| compound | system | method | remark | result |
|---|---|---|---|---|
| initially bare monoclinic HfO2(-111), then modified (O replaced by 2 Br: 3.1 per nm²) | recoil ejection of Br from the surface, kick along the outward normal to the Br atom, which has 1 Br-Hf bond to the surface and is outermost, 1.31 nm² cell at 0 K | r2SCAN molecular dynamics | not checked against measurements; the fragment may still share charge with the slab where its flight was stopped | outward kinetic energy of escaped bromine (estimated, 4.961 eV recoil) 0.14 eV |
| Si(100)(2×1) with H–Si–Si–H dimers after replacement of H by Br to a coverage of 5.1 × 10¹⁴ atoms/cm² | recoil ejection of Br from the surface, kick along the outward normal to the Br atom, which has 1 Br-Si bond to the surface and is outermost, 1.18 nm² cell at 0 K | r2SCAN molecular dynamics | not checked against measurements | outward kinetic energy of escaped bromine (estimated, 4.909 eV recoil) 0.15 eV; outward kinetic energy of escaped bromine (estimated, 5.32 eV recoil) 0.72 eV |